a learned potential, on a structure that the potential relaxed and DFT didn't run on strontium iron arsenide Sr2Fe3As4 (Ibam) finished: mean atomic volume of the structure optimised with a machine-learned potential and not with DFT = 19.68 Å³ per atom, E_f (MLIP energy and geometry, not DFT-relaxed) = -0.613 eV/atom, ML-potential decomposition energy (negative if stable, structure relaxed by the potential and not by DFT) = 40 meV/atom
a learned potential, on a structure that the potential relaxed and DFT didn't run on LiCu2Ga intermetallic (Fm-3m) finished: mean atomic volume of the structure optimised with a machine-learned potential and not with DFT = 12.52 Å³ per atom, E_f (MLIP energy and geometry, not DFT-relaxed) = -0.203 eV/atom, ML-potential decomposition energy (negative if stable, structure relaxed by the potential and not by DFT) = -8 meV/atom
a learned potential, on a structure that the potential relaxed and DFT didn't run on Pm3Mg45Sn3Bi29 intermetallic (R3) finished: mean atomic volume of the structure optimised with a machine-learned potential and not with DFT = 31.11 Å³ per atom, E_f (MLIP energy and geometry, not DFT-relaxed) = -0.301 eV/atom, ML-potential decomposition energy (negative if stable, structure relaxed by the potential and not by DFT) = 68 meV/atom
a learned potential, on a structure that the potential relaxed and DFT didn't run on lithium niobium nitride Li2NbN2 (P-3m1) finished: mean atomic volume of the structure optimised with a machine-learned potential and not with DFT = 9.17 Å³ per atom, E_f (MLIP energy and geometry, not DFT-relaxed) = -0.891 eV/atom, ML-potential decomposition energy (negative if stable, structure relaxed by the potential and not by DFT) = 110 meV/atom
a learned potential, on a structure that the potential relaxed and DFT didn't run on Na6Si3B2O12 (C2) finished: mean atomic volume of the structure optimised with a machine-learned potential and not with DFT = 10.82 Å³ per atom, E_f (MLIP energy and geometry, not DFT-relaxed) = -2.590 eV/atom, ML-potential decomposition energy (negative if stable, structure relaxed by the potential and not by DFT) = 123 meV/atom
a learned potential, on a structure that the potential relaxed and DFT didn't run on Na8TiO6 (R-3) finished: mean atomic volume of the structure optimised with a machine-learned potential and not with DFT = 12.01 Å³ per atom, E_f (MLIP energy and geometry, not DFT-relaxed) = -1.796 eV/atom, ML-potential decomposition energy (negative if stable, structure relaxed by the potential and not by DFT) = 167 meV/atom
a learned potential, on a structure that the potential relaxed and DFT didn't run on cesium phosphide Cs3P7 (P41) finished: mean atomic volume of the structure optimised with a machine-learned potential and not with DFT = 33.18 Å³ per atom, E_f (MLIP energy and geometry, not DFT-relaxed) = -0.483 eV/atom, ML-potential decomposition energy (negative if stable, structure relaxed by the potential and not by DFT) = 24 meV/atom
a learned potential, on a structure that the potential relaxed and DFT didn't run on magnesium cobalt germanide MgCoGe2 (Cmcm) finished: mean atomic volume of the structure optimised with a machine-learned potential and not with DFT = 16.22 Å³ per atom, E_f (MLIP energy and geometry, not DFT-relaxed) = -0.117 eV/atom, ML-potential decomposition energy (negative if stable, structure relaxed by the potential and not by DFT) = 142 meV/atom
a learned potential, on a structure that the potential relaxed and DFT didn't run on cesium molybdenum sulfide Cs3Mo3S7 (P-6) finished: mean atomic volume of the structure optimised with a machine-learned potential and not with DFT = 26.63 Å³ per atom, E_f (MLIP energy and geometry, not DFT-relaxed) = -0.997 eV/atom, ML-potential decomposition energy (negative if stable, structure relaxed by the potential and not by DFT) = 76 meV/atom
a learned potential, on a structure that the potential relaxed and DFT didn't run on cerium yttrium oxide CeY2O5 (C2/c) finished: mean atomic volume of the structure optimised with a machine-learned potential and not with DFT = 14.47 Å³ per atom, E_f (MLIP energy and geometry, not DFT-relaxed) = -3.802 eV/atom, ML-potential decomposition energy (negative if stable, structure relaxed by the potential and not by DFT) = 124 meV/atom
a learned potential, on a structure that the potential relaxed and DFT didn't run on lithium germanide Li9Ge2 (R-3m) finished: mean atomic volume of the structure optimised with a machine-learned potential and not with DFT = 15.54 Å³ per atom, E_f (MLIP energy and geometry, not DFT-relaxed) = -0.274 eV/atom, ML-potential decomposition energy (negative if stable, structure relaxed by the potential and not by DFT) = 31 meV/atom
a learned potential, on a structure that the potential relaxed and DFT didn't run on Lu2CoO4 (Fd-3m) finished: mean atomic volume of the structure optimised with a machine-learned potential and not with DFT = 13.43 Å³ per atom, E_f (MLIP energy and geometry, not DFT-relaxed) = -3.083 eV/atom, ML-potential decomposition energy (negative if stable, structure relaxed by the potential and not by DFT) = 130 meV/atom